Calculated properties

SrMg2Bi2 in P-3m1, neutral Mg interstitial, 30-atom cell, from the pure elements by DFT-PBEsol (remark: doubtful) -> formation energy 1.14 eV
ZrSSe in R3m, #160, ultrathin sheet, 1 layer thick by PBE+D3(BJ) -> mean nearest-neighbor separation 2.620 Å, out-of-plane distance between the outermost atoms 3.265 Å, cell length a 3.603 Å
TaTiSi₄ in F222, #22, (110) surface plane, 6.2 Å slab by DFT-PBE -> DOS near EF (about ±0.2 eV) 0.645 states/eV per atom
aluminum arsenide, Si substituting for Al (Si(Al)), sublattice concentration 1/16 by DFT-r2SCAN (remark: doubtful: the moment doesn't fit the electron count, so bands are partly filled on this k-mesh) -> total magnetic moment per cell 0.638 Bohr magnetons, maximum local spin moment 0.054 Bohr magnetons
hafnium diselenide, P substituting for Se (P(Se)) in a sheet, 5.56% P substitution by DFT-PBE -> work function Φ 5.37 eV
ZrSnS4 in P3m1, Al substituting for Sn, 1 in 4 by DFT-HSE06 -> computed largest energy gap near the Fermi level 1.347 eV, computed highest occupied to lowest unoccupied eigenvalue gap 0.000 eV
Li₈HfO₆ in R3̄, #148, N substituting for O (N(O)), 16.7% N substitution by DFT-PBE -> total magnetic moment per cell 1 Bohr magnetons, maximum local spin moment 0.260 Bohr magnetons
Cd₂PCl in P3m1, #156, (112̄0) surface plane, 6.4 Å slab by DFT-PBE -> ionization potential (IP) 5.24 eV
HgZnTe₂ in P3m1, #156 by DFT-PBE -> cell length a 4.535 Å, c-axis lattice parameter 22.33 Å
fcc indium, (001) surface plane, 21.1 Å slab by DFT-PBE -> work function Φ 3.73 eV; vs experiment: In (tetragonal, In type, I4/mmm): work function = 4.08 eV
HfTi₄N₅ in I4/m, #87, (001) surface plane, 4.3 Å slab by DFT-PBE -> work function Φ 2.54 eV
PbSnSe₂ in R3̄m, #166, (112̄0) surface plane, 17.3 Å slab by DFT-r2SCAN -> computed minimum vertical band gap 0.801 eV
HfZrO4 in Pc, neutral O vacancy (site 4 of 4), 24-atom cell by DFT-PBE -> average outward displacement of the defect's nearest neighbors 0.011 Å, maximum host-atom displacement Δr_max 0.073 Å
orthorhombic silicon disulfide, In substituting for Si (In(Si)), sublattice concentration 1/16 by r2SCAN+D3(BJ) -> ΔE_sub 2.15 eV
Nb₂AsP in Imm2, #44, (010) surface plane, 5.1 Å slab by DFT-PBE -> work function Φ 4.39 eV
MoAlB MAB phase, (001) surface plane, 6.2 Å slab by DFT (LDA) -> DOS near EF (about ±0.2 eV) 0.697 states/eV per atom
AlGaB₂N₄ in Amm2, #38 by DFT-PBEsol -> hole eff. mass (directional harmonic avg.) 0.618 m_e, VRH shear modulus G 179.3 GPa, Young's modulus (Voigt–Reuss–Hill average) 439.4 GPa, ω_max(Γ) of the simulation cell 939.8 cm⁻¹, mixing energy relative to AlB₃N₄ and AlGa₃N₄ in the Amm2 structure 125.4 meV per atom, Poisson's ratio (Voigt–Reuss–Hill average) 0.225
HfTiN2 in P4/mmm, (110) surface, 6.6 Å film by DFT-PBEsol -> mean nearest-neighbor separation 2.124 Å, vertical distance between the film's topmost and bottommost nuclei 4.562 Å, shortest interatomic distance d_min 1.996 Å
Ge₂SiC in P3m1, #156, (112̄0) surface plane, 3.5 Å slab by DFT (LDA) (remark: doubtful: it includes the strain energy of another functional's geometry) -> surface energy 0.71 J/m²
titanium nitride, Ta substituting for Ti (Ta(Ti)), sublattice concentration 1/16 by PET-MAD-S 1.6 (machine-learned potential) -> ΔE_sub 1.72 eV
B20 osmium monosilicide, neutral missing Os atom (v(Os)), 32-atom cell, Os-rich growth conditions by SevenNet-l3i5 (machine-learned potential) -> formation energy 0.43 eV
WCTe in Cmc2₁, #36, ultrathin sheet, 1 layer thick by PBE+D3(BJ) -> DOS near EF (about ±0.2 eV) 0.454 states/eV per atom
CdTe, (10-10) film, about 12 Å thick, with Se for the outermost Te by DFT-PBE -> ionization potential (IP) 5.45 eV
Ga₃AlN₂P₂ in Cm, #8, (010) surface plane, 8.8 Å slab by DFT-r2SCAN -> ionization potential (IP) 5.55 eV